Simulation summary

Task: estimate the r²SCAN result for bismuth diffusion via vacancies in tantalum hemicarbide in P-3m1, No. 164 (substitutional on the Ta site, paired with V_Ta).
Answer: m_Bi at the TS 0 μB, transition-state relaxation volume 8.6 Å³, d_min(Bi-C) at the TS 2.69 Å and d_min(Bi-Ta) at the TS 2.75 Å